First-principles data

Q: What does r2SCAN meta-GGA give for Ag2ZrF6 (space group P42/mnm)?
A: The shortest Zr–F bond length is 2.01 Å and the shortest Ag–F bond length is 2.38 Å.

Q: What does r2SCAN+U give for Rb2Co(H2P2O7)2·2H2O (space group P-1)?
A: The shortest H–O bond length is 0.98 Å, the shortest P–O bond length is 1.50 Å, the shortest Co–O bond length is 2.09 Å and the shortest Rb–O bond length is 2.90 Å.

Task: estimate the r2SCAN meta-GGA result for Bi14O20(SO4) (space group Cm).
Answer: shortest S–O bond length 1.48 Å and shortest Bi–O bond length 2.09 Å

Task: estimate the r2SCAN meta-GGA result for K2ZnO2 (space group Ibam).
Answer: shortest Zn–O bond length 2.01 Å and shortest K–O bond length 2.64 Å